Simulation summary

* Ca$_{3}$Pd$_{2}$Pt in Cmmm: r²SCAN colour CIELAB (L*) 86, colour CIELAB (a*) -1, colour CIELAB (b*) 15, colour CIELAB (C*) 15
* Ti$_{8}$C$_{3}$ON$_{4}$ in R$\bar{3}$m: r²SCAN colour CIELAB (L*) 65, colour CIELAB (a*) 9, colour CIELAB (b*) 6, colour CIELAB (C*) 11
* Ta4ZnSiC2 in P-6m2: r²SCAN colour CIELAB (L*) 76, colour CIELAB (a*) 1, colour CIELAB (b*) 1, colour CIELAB (C*) 2
* HfPt5P in P4/mmm: r²SCAN colour CIELAB (L*) 78, colour CIELAB (a*) 2, colour CIELAB (b*) -3, colour CIELAB (C*) 3
* TiMo$_{3}$As$_{4}$ in Pm: r²SCAN colour CIELAB (L*) 74, colour CIELAB (a*) 3, colour CIELAB (b*) 1, colour CIELAB (C*) 3
* CoRuZnSn in F$\bar{4}$3m: r²SCAN colour CIELAB (L*) 79, colour CIELAB (a*) -2, colour CIELAB (b*) 13, colour CIELAB (C*) 13
* MgSb$_{3}$ in Pmm2: r²SCAN+rVV10 colour CIELAB (L*) 84, colour CIELAB (a*) -4, colour CIELAB (b*) 7, colour CIELAB (C*) 8
* LaRhGa$_{2}$Al$_{4}$ in P4/mmm: r²SCAN colour CIELAB (L*) 77, colour CIELAB (a*) 2, colour CIELAB (b*) 2, colour CIELAB (C*) 3
* La$_{2}$AuZn$_{3}$Al$_{4}$ in P$\bar{4}$m2: r²SCAN colour CIELAB (L*) 80, colour CIELAB (a*) 0.00, colour CIELAB (b*) 2, colour CIELAB (C*) 2
* Co4Rh5 in I4/mmm: r²SCAN colour CIELAB (L*) 88, colour CIELAB (a*) 1, colour CIELAB (b*) 3, colour CIELAB (C*) 3
* Ba$_{2}$ScPt$_{7}$As$_{3}$ in I$\bar{4}$m2: r²SCAN colour CIELAB (L*) 74, colour CIELAB (a*) 7, colour CIELAB (b*) 2, colour CIELAB (C*) 7
* Sc$_{3}$Rh in Immm: r²SCAN colour CIELAB (L*) 75, colour CIELAB (a*) 1, colour CIELAB (b*) 7, colour CIELAB (C*) 7
* Ti2TaMo in F-43m: r²SCAN colour CIELAB (L*) 77, colour CIELAB (a*) 1, colour CIELAB (b*) 4, colour CIELAB (C*) 4
* Y4C2Te in R-3m: r²SCAN+rVV10 colour CIELAB (L*) 65, colour CIELAB (a*) 2, colour CIELAB (b*) 0.00, colour CIELAB (C*) 2
* BaAuIn6 in P4/mmm: r²SCAN colour CIELAB (L*) 83, colour CIELAB (a*) -1, colour CIELAB (b*) -2, colour CIELAB (C*) 2
* Yb$_{2}$Pt in Pnma: r²SCAN colour CIELAB (L*) 81, colour CIELAB (a*) -4, colour CIELAB (b*) 4, colour CIELAB (C*) 6